Within DFT-r2SCAN, an In atom (bonded to 5 O; to 6 O without the defect; 2.19 Å from the defect) at an O vacancy (charge 0; the missing O was bonded to 2 In and 1 Zn; nearest metals Zn at 1.7 Å, In at 1.8 Å, In at 2.2 Å, Zn at 2.7 Å and Zn at 3.1 Å) in InGaZnO4 in the amorphous state (remark: not checked against measurements; a learned potential made the glass; with the core hole its sign may differ) is found to have an initial-state chemical shift of the In 1s binding energy from its mean in the defect-free film of 0.29 eV and an initial-state chemical shift of the In 1s XPS binding energy from the same atom's defect-free value of 0.41 eV.

Within DFT-r2SCAN, an In atom (bonded to 5 O; to 6 O without the defect; 2.42 Å from the defect) at an O vacancy (charge 0; the missing O was bonded to 3 In and 1 Zn; nearest metals In at 1.7 Å, In at 2.1 Å, Zn at 2.3 Å, In at 2.4 Å and Zn at 3.3 Å) in amorphous In-Ga-Zn oxide (In:Ga:Zn = 4:1:1) (remark: not checked against measurements; a learned potential made the glass; it may ionize in a larger cell; with the core hole its sign may differ) is found to have an initial-state chemical shift of the In 1s binding energy from its mean in the defect-free film of 0.07 eV and an initial-state chemical shift of the In 1s XPS binding energy from the same atom's defect-free value of 0.25 eV.

An In atom (neighbours O at 2.10, 2.10, 2.12, 2.17 and 2.21 Å; nearest metal In at 3.17 Å; 2.52 Å from the defect) at an O vacancy (charge +2; the missing O was bonded to 3 In and 1 Ga; nearest metals Ga at 1.9 Å, In at 2.3 Å, In at 2.5 Å, In at 2.5 Å and In at 3.4 Å) in non-crystalline In-Ga oxide of metal composition In:Ga = 3:1 was studied in DFT-r2SCAN (remark: not checked against measurements; a learned potential made the glass; includes a lasting rearrangement of the glass; without the cell's charged background, about 0.2 eV higher per unit of positive charge; with the core hole its sign may differ), where its initial-state chemical shift of the In 1s binding energy from its mean in the defect-free film equals 0.23 eV and its initial-state chemical shift of the In 1s XPS binding energy from the same atom's defect-free value equals 0.62 eV.

Within DFT-r2SCAN, an In atom (neighbours O at 2.10, 2.12, 2.17 and 2.33 Å; H at 1.85 Å; nearest metal In at 3.04 Å; 1.85 Å from the defect) at an O vacancy holding one H (charge +1; as H on metal; the missing O was bonded to 1 In and 3 Zn; nearest metals Zn at 2.0 Å, In at 2.1 Å, Zn at 2.4 Å, Zn at 2.5 Å and Zn at 3.4 Å) in amorphous oxide with a metal composition of In:Ga:Zn = 3:1:2 (remark: not checked against measurements; a learned potential made the glass; without the cell's charged background, about 0.2 eV higher per unit of positive charge; with the core hole its sign may differ) is found to have an initial-state chemical shift of the In 1s binding energy from its mean in the defect-free film of 0.37 eV and an initial-state chemical shift of the In 1s XPS binding energy from the same atom's defect-free value of 0.37 eV.

An In atom (bonded to 5 O; 3.70 Å from the defect) at an O vacancy holding two H (charge +2; as one H on metal and a hydroxyl; the missing O was bonded to 3 In and 1 Ga; nearest metals Ga at 1.8 Å, In at 2.3 Å, In at 2.3 Å, In at 2.3 Å and In at 3.5 Å) in amorphous oxide with a metal composition of In:Ga:Zn = 5:1:3 was studied in DFT-r2SCAN (remark: not checked against measurements; a learned potential made the glass; without the cell's charged background, about 0.2 eV higher per unit of positive charge; with the core hole its sign may differ), where its initial-state chemical shift of the In 1s binding energy from its mean in the defect-free film equals -0.12 eV and its initial-state chemical shift of the In 1s XPS binding energy from the same atom's defect-free value equals -0.04 eV.

Within DFT-r2SCAN, an In atom (bonded to 5 O; 3.19 Å from the defect) at interstitial H (charge -1; as a hydroxyl; nearest metals Ga at 2.4 Å, Zn at 2.7 Å, Ga at 2.9 Å, In at 3.1 Å and In at 3.2 Å) in amorphous oxide with a metal composition of In:Ga:Zn = 1:3:2 (remark: not checked against measurements; a learned potential made the glass; metals trap two of the electrons, and in HSE06 such forms are almost never as stable as charge +1; includes a lasting rearrangement of the glass; without the cell's charged background, about 0.2 eV higher per unit of positive charge; with the core hole its sign may differ) is found to have an initial-state chemical shift of the In 1s binding energy from its mean in the defect-free film of 0.53 eV and an initial-state chemical shift of the In 1s XPS binding energy from the same atom's defect-free value of 0.10 eV.

Within DFT-r2SCAN, an In atom (bonded to 6 O; 2.60 Å from the defect) at interstitial H (charge +1; as a hydroxyl; nearest metals Zn at 2.3 Å, Zn at 2.3 Å, In at 2.6 Å, Ga at 2.8 Å and In at 3.0 Å) in amorphous oxide with a metal composition of In:Ga:Zn = 2:1:1 (remark: not checked against measurements; a learned potential made the glass; without the cell's charged background, about 0.2 eV higher per unit of positive charge; with the core hole its sign may differ) is found to have an initial-state chemical shift of the In 1s binding energy from its mean in the defect-free film of 0.28 eV and an initial-state chemical shift of the In 1s XPS binding energy from the same atom's defect-free value of 0.03 eV.

Within DFT-r2SCAN, an In atom (bonded to 6 O; 3.43 Å from the defect) at interstitial H (charge -1; as H on metal; nearest metals In at 1.8 Å, In at 1.9 Å, Ga at 2.7 Å, Ga at 3.2 Å and In at 3.4 Å) in amorphous oxide with a metal composition of In:Ga:Zn = 2:2:1 (remark: not checked against measurements; a learned potential made the glass; usually not the lowest form at this charge; without the cell's charged background, about 0.2 eV higher per unit of positive charge; with the core hole its sign may differ) is found to have an initial-state chemical shift of the In 1s binding energy from its mean in the defect-free film of -0.83 eV and an initial-state chemical shift of the In 1s XPS binding energy from the same atom's defect-free value of -0.05 eV.

An In atom (neighbours O at 2.04, 2.06, 2.06 and 2.06 Å; nearest metal Zn at 3.08 Å; 2.31 Å from the defect) at an O vacancy (charge +2; the missing O was bonded to 2 In and 2 Zn; nearest metals In at 2.2 Å, Zn at 2.2 Å, Zn at 2.2 Å, In at 2.3 Å and Zn at 3.6 Å) in amorphous oxide with a metal composition of In:Ga:Zn = 5:1:6 was studied in DFT-r2SCAN (remark: not checked against measurements; a learned potential made the glass; includes a lasting rearrangement of the glass; without the cell's charged background, about 0.2 eV higher per unit of positive charge; with the core hole its sign may differ), where its initial-state chemical shift of the In 1s binding energy from its mean in the defect-free film equals 0.02 eV and its initial-state chemical shift of the In 1s XPS binding energy from the same atom's defect-free value equals 0.44 eV.

An In atom (bonded to 5 O; to 6 O without the defect; 3.15 Å from the defect) at interstitial H (charge -1; as a hydroxyl; nearest metals Zn at 2.4 Å, Zn at 2.4 Å, Zn at 2.6 Å, In at 2.9 Å and In at 3.0 Å) in amorphous In-Ga-Zn oxide (In:Ga:Zn = 2:1:2) was studied in DFT-r2SCAN (remark: not checked against measurements; a learned potential made the glass; it may ionize in a larger cell; metals trap two of the electrons, and in HSE06 such forms are almost never as stable as charge +1; includes a lasting rearrangement of the glass; without the cell's charged background, about 0.2 eV higher per unit of positive charge; with the core hole its sign may differ), where its initial-state chemical shift of the In 1s binding energy from its mean in the defect-free film equals 0.15 eV and its initial-state chemical shift of the In 1s XPS binding energy from the same atom's defect-free value equals 0.04 eV.

An In atom (bonded to 6 O; 3.85 Å from the defect) at an O vacancy holding two H (charge 0; as two H on metals; the missing O was bonded to 3 In; nearest metals In at 2.1 Å, In at 2.1 Å, In at 2.1 Å, Ga at 3.2 Å and Zn at 3.7 Å) in amorphous oxide with a metal composition of In:Ga:Zn = 1:2:1 was studied in DFT-r2SCAN (remark: not checked against measurements; a learned potential made the glass; with the core hole its sign may differ), where its initial-state chemical shift of the In 1s binding energy from its mean in the defect-free film equals 0.23 eV and its initial-state chemical shift of the In 1s XPS binding energy from the same atom's defect-free value equals 0.18 eV.

Within DFT-r2SCAN, an In atom (bonded to 6 O; 3.74 Å from the defect) at interstitial H (charge -1; as a hydroxyl; nearest metals Zn at 2.4 Å, Zn at 2.5 Å, In at 2.7 Å, In at 2.7 Å and In at 3.5 Å) in non-crystalline In-Zn oxide of metal composition In:Zn = 5:1 (remark: not checked against measurements; a learned potential made the glass; it may ionize in a larger cell; metals trap two of the electrons, and in HSE06 such forms are almost never as stable as charge +1; includes a lasting rearrangement of the glass; without the cell's charged background, about 0.2 eV higher per unit of positive charge; with the core hole its sign may differ) is found to have an initial-state chemical shift of the In 1s binding energy from its mean in the defect-free film of -0.36 eV and an initial-state chemical shift of the In 1s XPS binding energy from the same atom's defect-free value of -0.13 eV.

An In atom (neighbours O at 2.05, 2.16, 2.16, 2.21 and 2.38 Å; nearest metal Zn at 3.19 Å; 2.38 Å from the defect) at an O vacancy (charge +2; the missing O was bonded to 3 In and 1 Ga; nearest metals In at 2.0 Å, In at 2.4 Å, In at 2.7 Å, Ga at 2.9 Å and In at 3.2 Å) in amorphous oxide with a metal composition of In:Ga:Zn = 4:2:3 was studied in DFT-r2SCAN (remark: not checked against measurements; a learned potential made the glass; without the cell's charged background, about 0.2 eV higher per unit of positive charge; with the core hole its sign may differ), where its initial-state chemical shift of the In 1s binding energy from its mean in the defect-free film equals 0.57 eV and its initial-state chemical shift of the In 1s XPS binding energy from the same atom's defect-free value equals 0.57 eV.

An In atom (bonded to 5 O; 2.63 Å from the defect) at interstitial H (charge +1; as a hydroxyl; nearest metals Zn at 2.2 Å, In at 2.5 Å, In at 2.6 Å, In at 2.7 Å and In at 2.9 Å) in amorphous oxide with a metal composition of In:Ga:Zn = 10:1:1 was studied in DFT-r2SCAN (remark: not checked against measurements; a learned potential made the glass; without the cell's charged background, about 0.2 eV higher per unit of positive charge; with the core hole its sign may differ), where its initial-state chemical shift of the In 1s binding energy from its mean in the defect-free film equals 0.04 eV and its initial-state chemical shift of the In 1s XPS binding energy from the same atom's defect-free value equals 0.07 eV.

Within DFT-r2SCAN, an In atom (bonded to 6 O; to 5 O without the defect; 3.51 Å from the defect) at an O vacancy holding two H (charge +2; as one H on metal and a hydroxyl; the missing O was bonded to 2 In, 1 Ga and 1 Zn; nearest metals Ga at 1.8 Å, In at 2.2 Å, Zn at 2.5 Å, In at 2.5 Å and In at 3.6 Å) in amorphous oxide with a metal composition of In:Ga:Zn = 2:3:1 (remark: not checked against measurements; a learned potential made the glass; without the cell's charged background, about 0.2 eV higher per unit of positive charge; with the core hole its sign may differ) is found to have an initial-state chemical shift of the In 1s binding energy from its mean in the defect-free film of 0.07 eV and an initial-state chemical shift of the In 1s XPS binding energy from the same atom's defect-free value of 0.10 eV.

An In atom (bonded to 5 O; 3.74 Å from the defect) at an O vacancy holding one H (charge -1; as H on metal; the missing O was bonded to 2 In and 1 Zn; nearest metals Ga at 1.1 Å, Zn at 1.8 Å, Zn at 2.0 Å, In at 3.3 Å and Zn at 3.4 Å) in amorphous In-Ga-Zn oxide (In:Ga:Zn = 3:1:1) was studied in DFT-r2SCAN (remark: not checked against measurements; a learned potential made the glass; it may ionize in a larger cell; metals trap two of the electrons, and in HSE06 such forms are almost never as stable as charge +1; without the cell's charged background, about 0.2 eV higher per unit of positive charge; with the core hole its sign may differ), where its initial-state chemical shift of the In 1s binding energy from its mean in the defect-free film equals -0.12 eV and its initial-state chemical shift of the In 1s XPS binding energy from the same atom's defect-free value equals -0.01 eV.